formula; system; method; remark; result
cyclo[C(CHC)CHCHCHCH] adsorbed on Rh(111) precovered with 3.0 I per nm²; 1.01 nm² cell; optB88-vdW//rev-vdW-DF2; the same calculation in rev-vdW-DF2 missed its lab check on clean surfaces; "formation energy (reference species: CH4(g), H2(g)) 6.64 eV; ΔE_ads relative to the clean surface (positive = weaker adsorption) 0.42 eV"
cyclo-C(CHC)CCCHCH adsorption structure on Ru(0001); -; r2SCAN+rVV10//rev-vdW-DF2; the same calculation in rev-vdW-DF2 missed its lab check; formation energy (reference species: CH4(g), H2(g)) 8.22 eV